First-principles data

Cu2CdGeSe3Te (Cm), +0.5% uniaxial strain along [010] / r2SCANh / computed direct band gap 0.681 eV